wurtzite AlN, pair made of silicon at the aluminum position and zirconium at the aluminum position (SiAl–ZrAl), defect charge +1, C1 point symmetry by PBEsol at r2SCAN's lattice => average Si–N bond length over 4 bonds to the defect Si 1.769 Å